Computed values

crystal & case & theory & remark & result \\
\hline
clean α-Al$_2$O$_3$(1$\bar{1}$02) & surface Al atom (bonded to 5 O, and to O of the adsorbate; 0.2 Å below the adsorbate-free surface's top heavy atom; Al-O 1.78 to 2.03 Å, Al-adsorbate O 1.81 Å) beside reacted acetylacetone (enol) (split into C5H7O2 (on Al) and H (on O)), 0.82 nm⁻² coverage & HSE06 ΔSCF on r²SCAN+rVV10 geometries & other products may be lower & core-level Al 2p3/2 binding-energy shift (relative to the substrate's own line) 0.35 eV \\
F/AlN(0001) at θ = 0.75 F per surface Al & surface Al atom (bonded to 3 N, and to S of the adsorbate; 1.7 Å below the adsorbate-free surface's top heavy atom) beside intact adsorbed H2S, 1.00 nm⁻² coverage & HSE06 ΔSCF on r²SCAN+rVV10 geometries & its lab check passed, but had no case like this; the slab has an unscreened polarization field; the slab's own field lowers the top's lines by roughly 0.55 eV against the substrate's; a bond of the surface opens & core-level Al 2p3/2 binding-energy shift (relative to the substrate's own line) 0.16 eV \\
hydroxylated rutile SnO$_2$(110) slab, 4.7 terminal OH and 4.7 μ-OH per nm² & Al atom (in C2H6Al; bonded to 2 C, and to 2 O of the surface) of the adsorbed product of the step O-H* + AlMe3 → O-AlMe2* + CH4, 0.78 nm⁻² coverage & HSE06 ΔSCF on r²SCAN+rVV10 geometries & not checked against measurements; the product may have lower forms & core-level Al 2p3/2 binding-energy shift (relative to Al bonded to 3 C in gaseous AlMe3) -1.11 eV \\
(2×1)-reconstructed Si(100) surface with one Si–OH and one Si–H per dimer, all Si–OH on the same side of the row & Al atom (bonded to C and 2 Cl, and to O of the surface) of intact adsorbed AlMeCl2, 0.85 nm⁻² coverage & PBEsol ΔSCF on r²SCAN+rVV10 geometries & not checked against measurements; the surface is metastable, as it has a lower form & core-level Al 2p3/2 binding-energy shift (relative to Al bonded to C and 2 Cl in gaseous AlMeCl2) -2.72 eV \\
O-covered Ir(111) (0.25 ML, fcc sites, 2×2) & Al atom (bonded to C and 2 Cl, and to O of the surface) of intact adsorbed AlMeCl2, 0.98 nm⁻² coverage & r²SCAN ΔSCF on r²SCAN+rVV10 geometries & not checked against measurements; at best metastable, as a reacted form is lower & core-level Al 2p3/2 binding-energy shift (relative to Al bonded to C and 2 Cl in gaseous AlMeCl2, after adding the adsorbate-free surface's work function) -2.45 eV; initial-state part of the Al 2p3/2 shift (relative to Al bonded to C and 2 Cl in gaseous AlMeCl2, after adding the adsorbate-free surface's work function) -0.40 eV; final-state (screening) part of the Al 2p3/2 shift (relative to Al bonded to C and 2 Cl in gaseous AlMeCl2, after adding the adsorbate-free surface's work function) -2.05 eV \\
La$_2$O$_3$(0001) (hexagonal, hydroxylated, 10.0 OH/nm²) & Al atom (in CH3AlCl; bonded to C and Cl, and to 2 O of the surface) of the adsorbed product of the step O-H* + AlMe2Cl → O-AlMeCl* + CH4, 0.83 nm⁻² coverage & HSE06 ΔSCF on r²SCAN+rVV10 geometries & not checked against measurements; one of several forms of this termination; the surface is metastable, as it has a lower form; the product may have lower forms; a little less sure, as it converged slowly & core-level Al 2p3/2 binding-energy shift (relative to Al bonded to 2 C and Cl in gaseous AlMe2Cl) -3.29 eV \\
zinc-blende ZnS(110) with one H$_2$S per top-layer Zn, one third dissociated to SH + H & Al atom (in C2H6Al; bonded to 2 C, and to 2 S of the surface) of the adsorbed product of the step S-H* + AlMe3 → S-AlMe2* + CH4, 0.82 nm⁻² coverage & HSE06 ΔSCF on r²SCAN+rVV10 geometries & not checked against measurements; the surface is metastable, as it has a lower form; the product may have lower forms & core-level Al 2p3/2 binding-energy shift (relative to Al bonded to 3 C in gaseous AlMe3) -1.42 eV \\
bare monoclinic HfO2(001) & Al atom (bonded to 3 C, and to O of the surface) of intact adsorbed AlMe3, coverage 0.95 per nm² & r²SCAN ΔSCF on r²SCAN+rVV10 geometries & not checked against measurements; the surface is metastable, as it has a lower form; at best metastable, as a reacted form is lower & core-level Al 2p3/2 binding-energy shift (relative to Al bonded to 3 C in gaseous AlMe3) -1.12 eV; initial-state part of the Al 2p3/2 shift (relative to Al bonded to 3 C in gaseous AlMe3) 0.23 eV; final-state (screening) part of the Al 2p3/2 shift (relative to Al bonded to 3 C in gaseous AlMe3) -1.35 eV \\
hydroxylated monoclinic ZrO2(001), with 7.5 bridging OH per nm² & Al atom (in C4H10Al; bonded to 2 C, and to 2 O of the surface) of the adsorbed product of the step O-H* + AlEt3 → O-AlEt2* + C2H6, coverage 0.93 per nm² & HSE06 ΔSCF on r²SCAN+rVV10 geometries & not checked against measurements; the product may have lower forms & core-level Al 2p3/2 binding-energy shift (relative to Al bonded to 3 C in gaseous AlEt3) -1.58 eV \\
gaseous aluminium tribromide (AlBr3) & Al atom (bonded to 3 Br), gas phase, single molecule & all-electron r²SCAN ΔSCF on r²SCAN+rVV10 geometries & its lab check passed, but lacked some of these elements & core-level Al 2p3/2 binding-energy shift (relative to Al bonded to 3 Cl in gaseous AlCl3) -0.37 eV \\
adsorbate-free Cu (111) facet & Al atom (bonded to C, and to 3 Cu of the surface) of intact adsorbed AlMe, 1.14 nm⁻² coverage & r²SCAN ΔSCF on r²SCAN+rVV10 geometries & not checked against measurements & core-level Al 2p3/2 binding-energy shift (relative to Al bonded to C in gaseous AlMe, after adding the adsorbate-free surface's work function) -3.24 eV; initial-state part of the Al 2p3/2 shift (relative to Al bonded to C in gaseous AlMe, after adding the adsorbate-free surface's work function) 0.88 eV; final-state (screening) part of the Al 2p3/2 shift (relative to Al bonded to C in gaseous AlMe, after adding the adsorbate-free surface's work function) -4.12 eV \\
gaseous trimethylaluminium (AlMe3) & Al atom (bonded to 3 C), isolated molecule & all-electron r²SCAN ΔSCF on r²SCAN+rVV10 geometries & its lab check passed, but lacked some of these elements & core-level Al 2p3/2 binding-energy shift (relative to Al bonded to 3 Cl in gaseous AlCl3) -3.19 eV \\